First-principles data

| compound | system | theory | remark | +2/+1 CTL referenced to the 4H-SiC VBM [eV] |
|---|---|---|---|---|
| O vacancy near the interface of nitrided SiO2 on 4H-SiC(11-20) | 4.6 Å into the amorphous SiO2 from interface 1, at a site bonded to 2 Si | TASK | one site in one model; a metastable level in HSE06; the same calculation in HSE06 missed its lab check | 0.44 |